First-principles data

Task: estimate the rev-vdW-DF2 result for NbS2 in R-3m (-1.2% biaxial strain in the (0001) plane).
Answer: DOS within ~0.2 eV of EF 0.592 states/eV per atom and ⟨vF⟩ 4.370 10⁵ m/s

Task: estimate the PET-OMat-S (machine-learned potential) result for RhCu4Al7 in Cmm2 (at 16 GPa).
Answer: cell volume per atom 12.9 Å^3/atom

Task: estimate the r²SCAN result for VMo4Sn in Cmmm (at 6 GPa).
Answer: unit cell dimension a 4.390 angstrom, b-axis length 13.12 angstrom, unit cell dimension c 3.250 angstrom, calculated density 9.819 g/cc, mean nearest-neighbor separation 2.697 angstrom and minimum first-shell coordination distance d_min of Mo 2.675 angstrom

Task: estimate the PBEsol result for Al2Ga2PAs3 in F-43m.
Answer: bulk elastic modulus 74 GPa